DFT results

monoclinic hafnium titanium sulfide (Hf<sub>3</sub>TiS<sub>8</sub>) (P2/m) by GLLB-SC (remark: doubtful) → electron effective mass 0.76 m_e
Y3ScO6 (R3), +0.5% biaxial strain in the (10-10) plane by DFT-LDA → electron effective mass 0.68 m_e
orthorhombic Al<sub>3</sub>PAs<sub>2</sub> (Imm2) by GGA-PBEsol (remark: doubtful) → electron effective mass 0.31 m_e
CdTeMoO6 (P-421m), -4.5% biaxial strain in the (001) plane by rev-vdW-DF2 → electron effective mass 1.27 m_e
cubic yttrium fluoride (YF<sub>3</sub>) (Pm-3m) by DFT-LDA → electron effective mass 0.65 m_e
anatase-type SnO2 (I41/amd) by mBJ → electron effective mass 0.30 m_e; vs lab value: SnO2 (P42/mnm): electron mass = 0.3 m_e (density-of-states)
orthorhombic barium aluminum hafnium oxide (BaAl<sub>2</sub>HfO<sub>6</sub>) (Imm2) by GGA-PBE → electron effective mass 1.47 m_e
GaAlO3 (C2/m), on the lattice of InAlO3 by GGA-PBE → electron effective mass 0.23 m_e